compound; symmetry; method; shear modulus [GPa]; Young's modulus [GPa]
SrBi2O4; I4/mmm; r2SCAN+rVV10; 27; 70
VW2B4; Immm; DFT-r2SCAN; 220; 538
BaZr6Nb2Sb4S24; P-31m; DFT-r2SCAN; 13; 32
Co3(HPO3)2(OH)2; R-3m; r2SCAN+U+rVV10; 15; 40
LiLaBi4O12; P21/m; r2SCAN+rVV10; 34; 88
Mg3HgBe4Te8; P-4; r2SCAN+rVV10; 23; 60
Na2Ti4O9; P-3c1; DFT-r2SCAN; 51; 133
Na2BiCu4O8; P21/c; DFT-r2SCAN; 27; 73
Li2B3C3; P63/mcm; DFT-PBEsol; 79; 198
AcInO3; Imma; DFT-r2SCAN; 59; 157
Li3Mg3SbAs2; Imm2; r2SCAN+rVV10; 36; 86
Gd2Cr3O12; C2/c; DFT-r2SCAN; 38; 98
Zr4O3; R-3m; DFT-r2SCAN; 74; 191
La2AlB10; I-4m2; DFT-r2SCAN; 87; 215
Zn2VN3; Cmc21; DFT-r2SCAN; 67; 178
lanthanum orthotellurate (La2TeO6); P212121; DFT-r2SCAN; 48; 126
Nb4C3; C2/c; r2SCAN+rVV10; 155; 384
Ba3Sr3RhSb2; P-62m; DFT-r2SCAN; 17; 44
CsTi4Mo6In4; P4/mmm; DFT-PBEsol; 24; 64
KCa2Au4; I4/mmm; DFT-r2SCAN; 17; 44
BiSb3O4(AsO4)4; P1; r2SCAN+D4; 42; 103
AcFe2Al9; P6/mmm; DFT-r2SCAN; 59; 145
MnFe3PTe2Cl2; Pc; DFT-r2SCAN; 11; 29
AgVP2S6; P2/c; r2SCAN+rVV10; 15; 38